Computed values

Compound & Space group & Case & Functional & Result \\
\hline
wolframite-type GaO$_{4}$Ta & P2/c & temperature: 300 & r2SCAN & κ$_{L}$ along c at room temperature (r2SCAN-BTE) 11.80 W/(m K) \\
Sc2TiN3 & I4/mmm & - & r2SCAN & r2SCAN Fermi-surface spread of the superconducting gap Δ$_{k}$, including any spin-orbit correction 319 %; London magnetic penetration depth of the defect-free crystal (r2SCAN plus any SOC correction) 47 nm; intrinsic coherence length ξ$_{0}$ (r²SCAN, SOC-corrected where applicable) 506 nm; product λ⟨ω²⟩ of EPC constant and mean square phonon frequency in r2SCAN, with any SOC correction 841 meV²; logarithmic moment ω$_{log}$ of the Eliashberg spectral function at the r2SCAN level, after any spin-orbit correction 34.7 meV; thermodynamic critical field μ₀H_c(T = 0 K) 11 mT \\
monoclinic Hg$_{2}$MgTe$_{3}$ & Cc & - & derived from AMSET without the carriers' screening of phonons (r²SCAN's bands fitted to HSE06's, with spin-orbit coupling), and from the phonons' Boltzmann equation (r²SCAN+rVV10) & peak n-type ZT at 600 K with the lattice thermal conductivity scaled from 300 K 0.761 \\
Cu5Zn2Ge & I4/mmm & (112) surface & r2SCAN & WF 4.5 eV \\